First-principles data

Calculations on the Y(Hf)–Sr(Hf) complex in ferroelectric orthorhombic hafnium(IV) oxide (charge 0, spin 1/2, about C1 symmetry, nucleus: Hf with 7 O at 2.06 to 2.20 Å, 2.12 Å from the atom with the most spin) with r2SCAN on HSE06 geometries (remark: a lower, rearranged state exists; the electron may be partly the host's own) yield a net spin on the atom (in its Voronoi cell) of -0.017 electrons.
Calculations on Te on Si's site next to Zn on Si's site in diamond cubic Si (space group Fd-3m) (charge +1, spin 1/2, about Cs symmetry, nucleus: Si with 3 Si at 2.32 to 2.36 Å and 1 Zn at 2.39 Å, with the most spin, mean of 2 alike) with PBEsol on HSE06 geometries (remark: probably depends on the cell's size) yield a net spin on the atom (in its Voronoi cell) of 0.086 electrons.
Calculations on the Ti(Si)–F(C) complex in 4H-carborundum (4H polytype, charge 0, spin 1/2, on the hexagonal site of Si and the quasi-cubic site of C, about Cs symmetry, nucleus: F with 1 Si at 1.62 Å and 1 Ti at 2.02 Å, part of the defect, 2.02 Å from the atom with the most spin) with r2SCAN on HSE06 geometries yield a net spin on the atom (in its Voronoi cell) of 0.060 electrons.
Calculations on the Cr(Ga) defect in 3C-gallium monophosphide (charge -2, spin 5/2, about Td symmetry, nucleus: Ga with 4 P at 2.35 to 2.36 Å, 7.72 Å from the atom with the most spin, mean of 12 alike) with r2SCAN on HSE06 geometries yield a net spin on the atom (in its Voronoi cell) of 0.004 electrons.
With PBEsol on HSE06 geometries, we obtain for the Co(Hf) defect in ordered Hf0.5Zr0.5O2 (space group Pc) (polar orthorhombic phase, Hf and Zr in alternate (001) planes, charge -1, spin 2, about C1 symmetry, nucleus: Zr with 7 O at 2.00 to 2.29 Å, 3.54 Å from the atom with the most spin) a net spin on the atom (in its Voronoi cell) of 0.010 electrons.
With r2SCAN on HSE06 geometries, we obtain for the O(i)–Zr(La) complex in hexagonal lanthanum sesquioxide (space group P-3m1) (charge 0, spin 1/2, about Cs symmetry, nucleus: La with 7 O at 2.37 to 2.72 Å, 2.42 Å from the atom with the most spin) (remark: this charge is never the stable one) a net spin on the atom (in its Voronoi cell) of 0.016 electrons.
Calculations on the Hf(Ge)–Al(Ge) complex in alpha-quartz germanium(IV) oxide (charge 0, spin 1/2, about C1 symmetry, nucleus: Ge with 4 O at 1.73 to 1.75 Å, 3.62 Å from the atom with the most spin) with PBEsol on HSE06 geometries (remark: HSE06, which gave the structure, may spread the hole too far) yield a net spin on the atom (in its Voronoi cell) of -0.002 electrons.
Calculations on the Rh(Sn) defect in tetragonal rutile tin(IV) oxide (charge 0, spin 1/2, about D2h symmetry, nucleus: Sn with 6 O at 2.05 to 2.10 Å, 3.7 Å from the atom with the most spin, mean of 4 alike) with DD-PBE0 on HSE06 geometries yield a net spin on the atom (in its Voronoi cell) of -0.001 electrons.
Calculations on the W(i) defect in zinc-blende gallium monoarsenide (charge +1, spin 1/2, about C3v symmetry, nucleus: Ga with 4 As at 2.44 to 2.46 Å, 4.73 Å from the atom with the most spin, mean of 3 alike) with PBEsol on HSE06 geometries yield a net spin on the atom (in its Voronoi cell) of 0.005 electrons.
Calculations on the N(O)–Hf(Si) complex in alpha-quartz silicon(IV) oxide (charge +1, spin 1, about C1 symmetry, nucleus: Hf with 5 O at 1.88 to 2.86 Å and 1 N at 2.33 Å, part of the defect, 2.33 Å from the atom with the most spin) with r2SCAN on HSE06 geometries yield a net spin on the atom (in its Voronoi cell) of -0.025 electrons.
With r2SCAN on HSE06 geometries, we obtain for Cr on Si's site in Si2N2O (space group Cmc21) (charge -1, spin 3/2, about C1 symmetry, nucleus: Si with 1 O at 1.63 Å and 3 N at 1.68 to 1.73 Å, 3.08 Å from the atom with the most spin) a net spin on the atom (in its Voronoi cell) of 0.008 electrons.
With r2SCAN on HSE06 geometries, we obtain for B on C's site next to Be on C's site in C (space group Fd-3m) (charge 0, spin 1/2, about Cs symmetry, nucleus: C with 4 C at 1.53 to 1.56 Å, 2.43 Å from the atom with the most spin) (remark: probably depends on the cell's size) a net spin on the atom (in its Voronoi cell) of 0.028 electrons.
Calculations on the Sc(Ga)–Ca(Ga) complex in α-gallium mononitride (charge 0, spin 1/2, about C1 symmetry, nucleus: Sc with 4 N at 2.01 to 2.08 Å, part of the defect, 4.9 Å from the atom with the most spin) with r2SCAN on HSE06 geometries yield a net spin on the atom (in its Voronoi cell) of 0.000 electrons.
Calculations on the Pd(Zr) defect in monoclinic zirconium(IV) oxide (space group P2_1/c) (charge +1, spin 1/2, about C1 symmetry, nucleus: O with 3 Zr at 2.05 to 2.21 Å, 2.76 Å from the atom with the most spin) with r2SCAN on HSE06 geometries (remark: a lower, rearranged state exists) yield a net spin on the atom (in its Voronoi cell) of 0.063 electrons.
Calculations on the V(In)–O(P) complex in zinc-blende indium monophosphide (charge -1, spin 1/2, about Cs symmetry, nucleus: In with 4 P at 2.54 to 2.58 Å, 2.55 Å from the atom with the most spin, mean of 2 alike) with DD-PBE0 on HSE06 geometries yield a net spin on the atom (in its Voronoi cell) of 0.006 electrons.
Calculations on the Zr(Al)–Zn(Al) complex in wurtzite aluminium nitride (charge -1, spin 1/2, about Cs symmetry, nucleus: Zn with 4 N at 1.99 to 2.06 Å, part of the defect, 2.87 Å from the atom with the most spin) with DD-PBE0 on HSE06 geometries yield a net spin on the atom (in its Voronoi cell) of 0.020 electrons.
With HSE06, we obtain for F on O's site next to N on O's site in cubic Y2O3 (space group Ia-3) (charge +1, spin 1/2, about C1 symmetry, nucleus: Y with 4 O at 2.16 to 2.30 Å, 1 N at 2.31 Å and 1 F at 2.53 Å, 2.31 Å from the atom with the most spin) a net spin on the atom (in its Voronoi cell) of -0.004 electrons, a net s spin on the atom (in its PAW sphere) of -0.002 electrons, a net p spin on the atom (in its PAW sphere) of -0.004 electrons, a net d spin on the atom (in its PAW sphere) of -0.006 electrons and a net f spin on the atom (in its PAW sphere) of 0.003 electrons.
Calculations on Cr on Si's site in zinc-blende SiGe (space group F-43m) (an ordered alloy, charge 0, spin 1, about Td symmetry, nucleus: Ge with 4 Si at 2.40 Å, 6.05 Å from the atom with the most spin, mean of 12 alike) with PBEsol on HSE06 geometries (remark: may be spin-contaminated) yield a net spin on the atom (in its Voronoi cell) of -0.011 electrons.
Calculations on the Hf(Al)–Ge(Al) complex in corundum (aluminum(III) oxide) (charge -1, spin 1/2, about C3 symmetry, nucleus: Hf with 6 O at 2.00 to 2.17 Å, part of the defect, 2.7 Å from the atom with the most spin) with r2SCAN on HSE06 geometries yield a net spin on the atom (in its Voronoi cell) of 0.146 electrons.
With r2SCAN on HSE06 geometries, we obtain for the Ir(Ti) defect in rutile titanium(IV) oxide (charge +3, spin 1, about D2h symmetry, nucleus: Ti with 6 O at 1.84 to 2.10 Å, 3.08 Å from the atom with the most spin, mean of 2 alike) (remark: the ground state is unsure) a net spin on the atom (in its Voronoi cell) of 0.006 electrons.
Calculations on vanadium (V, which isn't a vacancy) on Si's site in β-Si3N4 (space group P63/m) (charge -2, spin 3/2, about Cs symmetry, nucleus: Si with 4 N at 1.65 to 1.77 Å, 3.0 Å from the atom with the most spin, mean of 2 alike) with PBEsol on HSE06 geometries yield a net spin on the atom (in its Voronoi cell) of 0.026 electrons.
Calculations on F on O's site next to Ti on Hf's site in HfSiO4 (space group I41/amd) (charge -1, spin 1, about Cs symmetry, nucleus: Hf with 8 O at 2.10 to 2.31 Å, 3.55 Å from the atom with the most spin) with r2SCAN on HSE06 geometries yield a net spin on the atom (in its Voronoi cell) of 0.007 electrons.
With r2SCAN on HSE06 geometries, we obtain for the S(Ge)–Al(Ge) complex in diamond-cubic germanium (space group Fd-3m) (at the measured lattice, charge 0, spin 1/2, about C3v symmetry, nucleus: Ge with 4 Ge at 2.45 to 2.46 Å, 9.78 Å from the atom with the most spin, mean of 3 alike) (remark: the cell is far too small for this state; sensitive to the k-mesh) a net spin on the atom (in its Voronoi cell) of 0.004 electrons.
With PBEsol on HSE06 geometries, we obtain for the Mg(Ga)–Fe(Ga) complex in β-gallium sesquioxide (charge 0, spin 2, on the Ga site with 6 O at a mean 2.00 Å and the Ga site with 6 O at a mean 2.00 Å, about C1 symmetry, nucleus: Fe with 6 O at 1.79 to 2.10 Å, part of the defect and with the most spin) a net spin on the atom (in its Voronoi cell) of 3.193 electrons.